formula & symmetry & system & method & remark & result \\
\hline
InGaZnO4 & P2/m & Al on Ga's site next to interstitial O, Ga and Zn ordered in rows, charge +1, C1 but nearly Cs symmetry, atom: the defect's Al, with 5 O as neighbours & r²SCAN & a nearby empty level may soften the modes too much & Einstein wavenumber ν̃_E in the stiffest direction with the remaining atoms held fixed 497 cm^-1; Einstein wavenumber along the intermediate principal axis (all other atoms fixed) 490 cm^-1; lowest vibrational wavenumber from the single-atom partial Hessian (all other atoms frozen) 454 cm^-1 \\
SiHMe3 adsorbed on bare monoclinic ZrO2(-111) & - & coverage 0.75 per nm², intact & RPBE-D3//r²SCAN+rVV10 & not checked against measurements; at best metastable, as a reacted form is lower in r2SCAN+rVV10 & adsorption energy, defined as E(adsorbate/surface) − E(surface) − E(free adsorbate) -0.79 eV \\
wurtzite GaN co-doped with Be (16.7% of cation sites) and Zr (16.7% of cation sites) & - & stress-free, one quasi-random Ga32Be8Zr8N48 cell & GGA-PBEsol & not checked against measurements & lattice parameter a 3.208 Å; unit-cell edge c 5.079 Å \\
HF-induced splitting of GeCl$_{3}$-OGeH$_{3}$ (GeO$_{2}$ model cluster) at its Ge–O bond under aqueous conditions & - & 3 further explicit waters, etchant at 1 mol/L, associative path & r²SCAN-D4/SMD//B3LYP-D4 & this method missed its lab check; the change with temperature is unreliable & log10 of the pseudo-first-order Eyring rate constant per bond in s⁻¹ at 80 °C and 1 mol/L etchant 5.9 \\
gas-phase reaction Cu(dmp) → Cu + dmp & - & dmp: 3-dimethylaminopropyl & r²SCAN-D4//PBE0-D3(BJ) & not checked against measurements & enthalpy of bond dissociation at 298 K 248.9 kJ mol⁻¹ \\
acetylacetone (enol) adsorbed on fluorinated rutile SnO2(110), with 4.7 terminal F and 4.7 bridging F per nm² & - & coverage 0.78 per nm², intact & r²SCAN+rVV10 & - & E$_{def}$,surf 1.08 eV; deformation energy of the adsorbate 0.37 eV; adsorbate-surface interaction energy relative to the deformed fragments -2.47 eV; nonlocal dispersion contribution to the adsorption energy -0.39 eV \\
splitting of surface-bound SiOC(CH$_{3}$)(CHC(CH$_{3}$)(O)) into surface-bound acac and one Si adatom on the (211) face of Ir & - & acac: acetylacetonate & rev-vdW-DF2 & this method missed its lab check; a much lower path may exist; an earlier saddle may be higher; no saddle, and the path may rise further & ΔE$_{max}$ of the proposed path vs. adsorbed reactant 1.31 eV \\
N on O's site in amorphous In-Zn oxide (In:Zn = 1:5) & - & at an O site originally bonded to Zn at 2.02 Å, Zn at 2.04 Å, Zn at 2.05 Å, In at 2.30 Å, Fermi level at the conduction band minimum, against ½N2 and ½O2 & HISS & a learned potential made the glass; not checked against measurements, and a related check on crystals missed; one site in one model & energy required to form the defect in charge state +1 5.53 eV; energy required to form the defect in charge state -1 3.64 eV \\
NH$_{2}$/NH$_{3}$-terminated AlN(0001) (3:1, one adsorbate on each top Al atom) & - & C atom (bonded to 3 H and Ga; one of 3 alike) of intact adsorbed GaMe3, coverage 1.00 per nm² & PBEsol ΔSCF on r²SCAN+rVV10 geometries & not checked against measurements; the slab has an unscreened polarization field & C 1s binding energy shift with respect to C bound to 3 H and one Ga in gaseous trimethylgallium -2.14 eV \\
otherwise H-terminated Si(001)-(2×1) & - & reaction SiH2Br2(g) → SiH2Br* + Br* (dissociative adsorption) at the two atoms of one dimer (bare Si and bare Si), 2.36 nm² cell & r²SCAN+rVV10 & its k-points omit Γ, so the gap may be too wide & highest occupied level of the slab relative to the vacuum level before the reaction -5.15 eV; vacuum-referenced LUMO level of the slab prior to the reaction -3.98 eV \\
CaRh$_{2}$Ge$_{2}$ & I4/mmm, tetragonal & r2SCAN structure & LAK & - & ballistic conductance per unit area across the (001) plane 0.486 ×10¹⁵ S/m²; ballistic conductance per unit area across the (100) plane 0.368 ×10¹⁵ S/m²; ballistic conductance per unit area across the (110) plane 0.368 ×10¹⁵ S/m²; ballistic conductance per unit area across the (101) plane 0.392 ×10¹⁵ S/m²; ballistic conductance per unit area across the (111) plane 0.376 ×10¹⁵ S/m² \\
perovskite cell of 4 SrTiO$_{3}$ units with 3 of its strontium atoms replaced by barium & - & lowest arrangement found, (001) film at -2% biaxial strain, space group P4mm, pseudocubic axes a ≤ b, single domain at 0 K and fixed strain & GGA-PBEsol & the same calculation in r2SCAN+rVV10 missed its lab check; for one orientation of the dopants; the cell is polar, so this may be a frozen ferroelectric's response; omits the quantum motion that keeps real SrTiO3 non-polar & out-of-plane dielectric constant between fields of ±1 MV/cm 27.2; induced OOP polarization at 1 MV/cm (dielectrically stiffer sense) 2.25 μC/cm2; stored energy density U (E = 1 MV/cm, out of plane, stiffer polarity) 1.10 J/cm³ \\